1. InP (indium(III) phosphide) (F4̄3m), (110) cleavage through a layer of interstitial H, 4.05 H nm⁻² = 1 H per 2D primitive cell, cell charge q = 0, layer spacing d = 2.09 Å at the cut, both sides (In + P)-terminated: DFT-r2SCAN rigid-body separation energy E_sep at a crack opening of 0.25 Å 0.131 J m⁻², rigid-body separation energy E_sep at a crack opening of 0.45 Å 0.338 J m⁻², rigid-body separation energy E_sep at a crack opening of 0.55 Å 0.453 J m⁻², rigid-body separation energy E_sep at a crack opening of 0.65 Å 0.568 J m⁻², rigid-body separation energy E_sep at a crack opening of 0.9 Å 0.835 J m⁻², rigid-body separation energy E_sep at a crack opening of 1.4 Å 1.225 J m⁻²
2. bare C54-TiSi₂(001) slab, reaction Ru(chd)(CO)3 → Ru(chd)(CO)2* + CO* (with further changes of bonds; Ru(chd)(CO)3 = tricarbonyl(1,3-cyclohexadiene)ruthenium), 1.57 nm² slab cell, gas phase at 10 Pa: transition-state theory on r²SCAN+rVV10 (remark: this method missed its lab check on sticking probabilities; includes a rearrangement of the surface; other bonds change too; the adsorbed molecule has a nearly broken bond; the slab has a lower form; with estimated vibrations) log10 of the site-normalized net reaction rate in s⁻¹ at 150 °C, with competing channels neglected 4.0, log10 of the site-normalized net reaction rate in s⁻¹ at 250 °C, with competing channels neglected 4.1, log10 of the site-normalized net reaction rate in s⁻¹ at 350 °C, with competing channels neglected 4.0, log10 of the site-normalized net reaction rate in s⁻¹ at 450 °C, with competing channels neglected 4.0